DFT results

formula; space group; system; functional; calculated band gap Eg [eV]
trigonal Ca2FP; P-3m1; -; GGA-PBE; 0.61
monoclinic HfPtS2Se2; P2/m; +1.12% shear strain between [001] and [010]; HSE03; 0.89
tetragonal Br2CsF; P4/mmm; -; HSE; 3.12
rhombohedral ordered AlP0.5As0.5; R3m; -0.5% biaxial strain in the (0001) plane; HSE06@PBE; 2.01